At the rev-vdW-DF2 level, the fragmentation of surface-bound Mo(HI)(NH)I$_{2}$ into surface-bound Mo(NH)I$_{2}$ and HI on the (001) face of beta-Mo$_{2}$N terminated by molybdenum and nitrogen (remark: the path may not begin at the reactant's pose) shows a Mo-I distance in the transition state (breaking bond) of 3.41 Å, a magnitude of the transition state's imaginary frequency (rigid slab) of 42 cm-1, a net Bader charge on the adsorbate in the transition state of -1.16 e and a zero-point correction to the forward barrier of -0.02 eV.